DFT results

Q: What does PBEsol give for tetragonal ZrMo2CN2 (I4mm)?
A: The ρλ along the c-axis is 29.20 10⁻¹⁶ Ω m².

Q: What does r2SCAN give for YScAu2Ga2 (P-3m1) (on the lattice of YScCu2Ga2)?
A: The ρλ along the c-axis is 17.17 10⁻¹⁶ Ω m².

Task: estimate the PBEsol result for tetragonal Sc2HfCdC (P4/mmm) (at the lattice parameters of Sc2HfInC).
Answer: ρλ along the c-axis 32.94 10⁻¹⁶ Ω m²

Q: What does PBEsol give for SrLaYAg (P4mm) (on the lattice of CaLaYAg)?
A: The ρλ along the c-axis is 20.02 10⁻¹⁶ Ω m².

Task: estimate the r2SCAN result for ZrNi2Si2 (I4/mmm) (+1.5% uniaxial strain along [001], other dimensions held).
Answer: ρλ along the c-axis 7.194 10⁻¹⁶ Ω m²

Task: estimate the PBEsol result for hcp Rh (P63/mmc) (at 8 GPa).
Answer: ρλ along the c-axis 2.613 10⁻¹⁶ Ω m²

Task: estimate the PBEsol result for tetragonal YScPt (P4/nmm).
Answer: ρλ along the c-axis 10.80 10⁻¹⁶ Ω m²

Task: estimate the PBEsol result for CaGe2Zn2 (I4/mmm) (on the lattice of CaCu2Zn2).
Answer: ρλ along the c-axis 10.88 10⁻¹⁶ Ω m²